With optPBE-vdW, we obtain for hexagonal InSn3 in P6_3/mmc a mean density of states in a window of roughly ±0.2 eV centred on EF of 0.522 states/eV per atom.

With HSE06 hybrid DFT, we obtain for trigonal Br3CsK2 in P-3m1 a calculated widest gap in the density of states around EF of 5.351 eV and a calculated energy separation between the highest filled and lowest empty states of 5.351 eV.

With DFT (PBEsol), we obtain for Au3TaSe3S in R3m a hole conductivity effective mass (directional harmonic mean) of 0.420 mₑ, a G_Hill of 18.71 GPa, an E_Hill of 48.03 GPa, a highest zone-center phonon frequency of the computed cell of 361.6 cm⁻¹, an energy of mixing ΔE_mix (reference states: Au3TaSe4 and Au3TaS4, both in space group P-43m) of -3.674 meV per atom and a νH of 0.284.

Calculations on I_Se in tetragonal PSc5Se4 in I4/m (1/12 substitution) with DFT (PBEsol) yield a mean density of states in a window of roughly ±0.4 eV centred on EF of 0.523 states/eV per atom.